First-principles data

Crystal & Space group & Case & Theory & Remark & Result \\
\hline
Ag$_{2}$CsF$_{3}$ & Immm, no. 71 & - & r²SCAN+SOC & - & calculated energy gap 0.92 eV \\
AlCTa$_{2}$ & R3m, no. 160 & in the V$_{2}$AlC lattice & PBEsol & - & ρλ figure of merit for basal-plane transport 9.152 10⁻¹⁶ Ω m²; (ρλ)_c 44.16 10⁻¹⁶ Ω m² \\
Hf$_{2}$Nb$_{5}$S$_{12}$V & P1, no. 1 & - & HSE06 & - & Γ-point frequency of the computational cell's topmost phonon branch 433.2 1/cm; enthalpy of mixing ΔH$_{mix}$ from the R$\bar{3}$ end members HfNb$_{3}$S$_{6}$ and HfV$_{3}$S$_{6}$ 2.223 meV atom⁻¹ \\
Al$_{2}$GaN$_{2}$P & P3m1, no. 156 & -0.75% axial strain in the [11$\bar{2}$0] direction & r²SCAN-L & - & density of states N(E) averaged over approximately E$_{F}$ ± 0.2 eV 0.064 states/eV per atom \\
Ge$_{2}$LuTa$_{2}$ & I4/mmm, no. 139 & - & PBEsol & - & lowest q = 0 optical phonon frequency ν$_{opt}$ (minus sign if imaginary) 92.05 1/cm \\
ZrTa7 & P4/mmm & - & PET-OMat-S (machine-learned potential) & - & bulk modulus 162 GPa \\
As$_{2}$Nb & C2/m, no. 12 & +3% biaxial strain parallel to (100) & rev-vdW-DF2 & - & lowest q = 0 optical phonon frequency ν$_{opt}$ (minus sign if imaginary) 116.8 1/cm \\
Sb$_{2}$SnZn & I$\bar{4}$2d, no. 122 & -1% axial strain in the [110] direction & PBEsol & - & elastic strain energy 0.578 meV atom⁻¹; uniaxial stress σ (positive in tension) -0.641 GPa \\
Eu2Au4ZnGaIn2 & C222 & - & r²SCAN & - & bulk modulus 75 GPa \\
BiCdCl$_{6}$In & P312, no. 149 & - & rev-vdW-DF2 & - & atomic volume 31.6 Å³ per atom \\
Mg$_{4}$SeTe$_{3}$ & Pm, no. 6 & - & PBEsol & - & atomic volume 31.4 Å³ per atom \\
Ge2Si2C & R3m & -1.2% biaxial strain in the (0001) plane & r²SCAN & - & lowest q = 0 optical phonon frequency ν$_{opt}$ (minus sign if imaginary) 54.05 1/cm \\
Al$_{2}$As$_{2}$InP & Pm, no. 6 & - & SevenNet-0+D3(BJ) (machine-learned potential) & - & lowest q = 0 optical phonon frequency ν$_{opt}$ (minus sign if imaginary) 55.13 1/cm \\
Ca$_{2}$Ni$_{2}$Zn & Immm, no. 71 & in the Ca$_{2}$MgNi$_{2}$ lattice & PBEsol & - & density of states N(E) averaged over approximately E$_{F}$ ± 0.2 eV 0.507 states/eV per atom \\
NiPt$_{3}$Ta$_{6}$ & Amm2, no. 38 & (100) in-plane biaxial strain of +1.5%, no out-of-plane cell relaxation & r²SCAN & - & density of states N(E) averaged over approximately E$_{F}$ ± 0.2 eV 0.781 states/eV per atom; elastic strain energy 11.76 meV atom⁻¹; mean in-plane stress (negative in compression) 7.199 GPa \\
BaGa$_{2}$Ge$_{2}$La & P$\bar{3}$m1, no. 164 & - & PBEsol & - & lowest q = 0 optical phonon frequency ν$_{opt}$ (minus sign if imaginary) 84.91 1/cm; basal-plane resistivity due to electron-phonon scattering at 300 K 64.13 μΩ·cm; e-ph resistivity at 300 K (I ∥ c) 109.2 μΩ·cm; electron-phonon coupling constant λ 0.710; mean free path l$_{e}$ of conduction electrons at 300 K 3.193 nm \\
Cd$_{8}$OS$_{7}$ & P3m1, no. 156 & - & PBEsol & - & crystallographic density D$_{x}$ 5.015 g/cm^3; nearest-neighbor distance averaged over all atoms 2.419 Å; unit-cell edge length a 8.128 Å; c-axis length 6.596 Å; mean bond length at the S site for 4-fold coordination 2.524 Å; mean bond length at the O site for 4-fold coordination 2.241 Å \\
Cr5Cu & Cmmm & - & SG4 & - & density of states N(E) averaged over approximately E$_{F}$ ± 0.2 eV 0.916 states/eV per atom \\
Y2IrSi & Amm2 & - & PBEsol & - & lowest q = 0 optical phonon frequency ν$_{opt}$ (minus sign if imaginary) 91.93 1/cm; electron-phonon coupling constant λ 0.444; mean free path l$_{e}$ of conduction electrons at 300 K 4.214 nm \\
AsAuCa & P$\bar{6}$m2, no. 187 & +4.5% axial strain in the [1$\bar{1}$00] direction & HSE06 & without LO-TO splitting & highest-frequency Γ mode without LO–TO splitting 180 1/cm \\
Ti2VMoSi4 & Pmm2 & - & PET-OMat-S (machine-learned potential) & - & formation enthalpy -0.39 eV/atom \\
In$_{2}$O$_{6}$SnZn & R3, no. 146 & - & PBEsol & - & calculated minimum direct band gap 1.250 eV \\
Au$_{4}$Se$_{5}$Te & I4/m, no. 87 & - & SevenNet-l3i5 (machine-learned potential) & - & lowest q = 0 optical phonon frequency ν$_{opt}$ (minus sign if imaginary) -55.97 1/cm \\
AgLiS & F$\bar{4}$3m, no. 216 & - & AM05 & - & lowest q = 0 optical phonon frequency ν$_{opt}$ (minus sign if imaginary) 142.9 1/cm \\